First-principles data

DFT-r2SCAN run on InGaZnO4 in the amorphous state, O atom (bonded to 2 In and 1 Ga; 3.14 Å from the defect) at interstitial H (charge -1; as H on metal; nearest metals In at 1.9 Å, In at 2.2 Å, Ga at 2.6 Å, Ga at 2.6 Å and Zn at 2.8 Å) (remark: such values missed their lab check; a learned potential made the glass; usually not the lowest form at this charge) finished: ¹⁷O quadrupolar coupling constant C_Q = 5.44 MHz, asymmetry parameter η of the electric field gradient tensor = 0.37
HSE06 on r2SCAN geometries run on amorphous In-Ga-Zn oxide (In:Ga:Zn = 2:1:2), O atom (bonded to 2 In, 1 Ga and 1 Zn; 3.31 Å from the defect) at an O vacancy holding one H (charge +1; as H on metal; the missing O was bonded to 2 In and 2 Zn; nearest metals In at 2.1 Å, In at 2.3 Å, Zn at 2.5 Å, Zn at 3.1 Å and In at 3.7 Å) (remark: such values missed their lab check; a learned potential made the glass) finished: ¹⁷O quadrupolar coupling constant C_Q = -1.52 MHz
DFT-r2SCAN run on amorphous In-Ga-Zn oxide (In:Ga:Zn = 2:2:1), O atom (bonded to 1 In and 2 Ga; 1.69 Å from the defect) at interstitial H (charge +1; as a hydroxyl; nearest metals Ga at 2.3 Å, Ga at 2.5 Å, Ga at 2.5 Å, In at 2.6 Å and Zn at 3.0 Å) (remark: such values missed their lab check; a learned potential made the glass) finished: ¹⁷O quadrupolar coupling constant C_Q = 4.11 MHz, asymmetry parameter η of the electric field gradient tensor = 0.77
HSE06 on r2SCAN geometries run on amorphous In-Ga-Zn oxide (In:Ga:Zn = 1:3:2), O atom (bonded to 1 Ga and 2 Zn at 1.81 to 1.92 Å), defect-free, quenched sample 5 (remark: such values missed their lab check; a learned potential made the glass) finished: ¹⁷O quadrupolar coupling constant C_Q = 3.92 MHz
DFT-r2SCAN run on amorphous In-Ga-Zn-O (In:Ga:Zn = 1:2:1), O atom (bonded to 2 In and 2 Zn; 3.79 Å from the defect) at interstitial H (charge -1; as a hydroxyl; nearest metals In at 2.5 Å, In at 2.6 Å, In at 2.6 Å, Ga at 2.9 Å and In at 3.0 Å) (remark: such values missed their lab check; a learned potential made the glass; it may ionize in a larger cell; metals trap two of the electrons, and in HSE06 such forms are almost never as stable as charge +1; includes a lasting rearrangement of the glass) finished: ¹⁷O quadrupolar coupling constant C_Q = -2.18 MHz, asymmetry parameter η of the electric field gradient tensor = 0.70
DFT-r2SCAN run on a-In-Ga-O (cation ratio In:Ga = 1:2), O atom (bonded to 2 In and 2 Ga at 2.00 to 2.20 Å), defect-free, melt-quenched sample 1 (remark: such values missed their lab check; a learned potential made the glass) finished: ¹⁷O quadrupolar coupling constant C_Q = -1.79 MHz, asymmetry parameter η of the electric field gradient tensor = 0.67
HSE06 on r2SCAN geometries run on a-Ga-Zn-O (cation ratio Ga:Zn = 1:2), O atom (neighbours Ga at 1.86 Å (which has 4 O), Ga at 1.91 Å (4 O), Zn at 2.05 Å (4 O), Zn at 2.05 Å (4 O); 3.43 Å from the defect) at an O vacancy (charge +2; the missing O was bonded to 1 Ga and 2 Zn; nearest metals Zn at 2.5 Å, Zn at 2.5 Å, Ga at 2.9 Å, Ga at 3.1 Å and Ga at 3.4 Å) (remark: such values missed their lab check; a learned potential made the glass; includes a lasting rearrangement of the glass) finished: ¹⁷O quadrupolar coupling constant C_Q = -2.70 MHz, asymmetry parameter η of the electric field gradient tensor = 0.30
DFT-r2SCAN run on amorphous In-Ga-Zn-O (In:Ga:Zn = 1:1:2), O atom (bonded to 1 Ga and 2 Zn; 3.55 Å from the defect) at an O vacancy holding one H (charge -1; as H on metal; the missing O was bonded to 1 In and 2 Zn; nearest metals Zn at 1.6 Å, Zn at 1.9 Å, In at 2.0 Å, Zn at 3.0 Å and Zn at 3.1 Å) (remark: such values missed their lab check; a learned potential made the glass; it may ionize in a larger cell; metals trap two of the electrons, and in HSE06 such forms are almost never as stable as charge +1; the sign means little, as η is near 1) finished: ¹⁷O quadrupolar coupling constant C_Q = -4.19 MHz, asymmetry parameter η of the electric field gradient tensor = 0.95
DFT-r2SCAN run on amorphous In-Zn oxide (In:Zn = 5:1), O atom (bonded to 3 In; 3.81 Å from the defect) at interstitial H (charge +1; as a hydroxyl; nearest metals In at 2.5 Å, In at 2.6 Å, In at 2.7 Å, In at 2.9 Å and In at 3.0 Å) (remark: such values missed their lab check; a learned potential made the glass) finished: ¹⁷O quadrupolar coupling constant C_Q = 4.04 MHz, asymmetry parameter η of the electric field gradient tensor = 0.34
DFT-r2SCAN run on amorphous In-Ga-Zn oxide (In:Ga:Zn = 1:1:4), O atom (bonded to 1 In, 1 Ga and 2 Zn; 3.11 Å from the defect) at an O vacancy holding one H (charge -1; as H on metal; the missing O was bonded to 1 In, 1 Ga and 1 Zn; nearest metals Ga at 2.0 Å, In at 2.1 Å, Zn at 2.4 Å, In at 3.2 Å and Zn at 3.5 Å) (remark: such values missed their lab check; a learned potential made the glass; it may ionize in a larger cell; metals trap two of the electrons, and in HSE06 such forms are almost never as stable as charge +1) finished: ¹⁷O quadrupolar coupling constant C_Q = 4.54 MHz, asymmetry parameter η of the electric field gradient tensor = 0.35
DFT-r2SCAN run on amorphous In-Ga-Zn-O (In:Ga:Zn = 2:1:1), O atom (bonded to 2 In and 1 Ga; 2.94 Å from the defect) at an O vacancy holding one H (charge +1; as H on metal; the missing O was bonded to 3 In and 1 Zn; nearest metals Zn at 1.9 Å, In at 2.1 Å, In at 2.5 Å, In at 2.6 Å and Zn at 3.5 Å) (remark: such values missed their lab check; a learned potential made the glass) finished: ¹⁷O quadrupolar coupling constant C_Q = 4.80 MHz, asymmetry parameter η of the electric field gradient tensor = 0.57